Computed values

Compound; Symmetry; System; Theory; Remark; Result
Pt2Al3; P-3m1; -; LDA; -; N(E) within ~0.2 eV of EF 0.170 states/eV per atom
LaY₄Ag; P4/mmm; -; LDA; -; N(E) within ~0.2 eV of EF 1.565 states/eV per atom
MgPt₅; Cmmm; uniaxial strain ε = +0.75% along [100]; r²SCAN; -; N(E) within ~0.2 eV of EF 0.738 states/eV per atom
MnRhPtAl; F4̄3m; -; r²SCAN-L; -; "N(E) within ~0.2 eV of EF 0.385 states/eV per atom; average electron speed at the Fermi level 5.500 10⁵ m/s; spin polarization around the Fermi energy 9.30 %; highest spin magnetic moment among all atomic sites 3.856 μ_B"
HfNb3CN3; Amm2; -; r²SCAN; -; N(E) within ~0.2 eV of EF 0.283 states/eV per atom
LuAuSi; P6₃mc; -; OFR2; -; N(E) within ~0.2 eV of EF 0.273 states/eV per atom
YSc3C2Te2; P3m1; -; LDA; -; N(E) within ~0.2 eV of EF 0.308 states/eV per atom
PdPtSn₄; P4/mmm; -; PBEsol; -; "N(E) within ~0.2 eV of EF 0.374 states/eV per atom; unscreened plasma energy averaged over polarisation directions 5.914 eV; ħω_p,ab 5.810 eV; unscreened plasma frequency along c 6.118 eV; mean ρ0 × λ over crystal directions 13.62 10⁻¹⁶ Ω m²; product of resistivity and electron mean free path in the ab plane 14.09 10⁻¹⁶ Ω m²"
Mg₂La₂Cu₂Si₃Ge; C2; fixed Mg₂La₂Ag₂Si₃Ge cell; HSE06; -; N(E) within ~0.2 eV of EF 0.358 states/eV per atom
Ti₂Pt₃; C2/m; -; PBEsol; -; "N(E) within ~0.2 eV of EF 0.834 states/eV per atom; G_Hill 86.39 GPa; E_Hill 229.7 GPa; unscreened plasma energy averaged over polarisation directions 3.195 eV; mean ρ0 × λ over crystal directions 13.60 10⁻¹⁶ Ω m²; VRH Poisson's ratio 0.330"
BaMgZn; P4/nmm; fixed BaMgAu cell; r²SCAN+rVV10; doubtful: the average over energy may be far from the value at the Fermi level itself, and can even change the other way; N(E) within ~0.2 eV of EF 0.707 states/eV per atom
NbTa₂Mo; Fm3̄m; -; HSE12s+SOC; -; "N(E) within ~0.2 eV of EF 1.014 states/eV per atom; average electron speed at the Fermi level 6.184 10⁵ m/s"